{"formula": "α-cristobalite SiO2(101) with 4.9 single silanols per nm²", "case": "band of the bend of CH bonded to two C and Ir (mixed with the rock of CH2 bonded to two C; the 8th highest in wavenumber of 8 such; one mode per cell) at the reacting site after the step O-H* + Ir(EtCp)(cod) → O-Ir(cod)* + EtCpH (cod = 1,5-cyclooctadiene), 1.6 nm² cell", "xc": "r2SCAN+rVV10", "remark": "the product may have lower forms", "relative weight of the specified vibration in the band [%]": 40}
{"formula": "O6Pb2TiZr", "sg": "R3m", "case": "iridium substituting for lead, lattice site of multiplicity 3 and Wyckoff letter a, bonded to 9 O, bond lengths averaging 2.77 Å", "xc": "DD-RSH-CAM", "remark": "a lower state may be missing; spin-orbit coupling matters here, and is left out; less sure for a partly filled d or f shell", "(2+/4+) charge transition level above the VBM [eV]": 0.51, "(2+/4+) charge transition level below the CBM [eV]": 3.90, "(1+/2+) charge transition level above the VBM [eV]": 1.53, "(1+/2+) charge transition level below the CBM [eV]": 2.88, "(0/1+) charge transition level above the VBM [eV]": 1.81, "(0/1+) charge transition level below the CBM [eV]": 2.60}